DFT results

SrCaF4 (P4/mmm, no. 123) by PBEsol's bands and phonons, by Fröhlich's formula -> Fröhlich α (greater of the electron and hole values) 9.0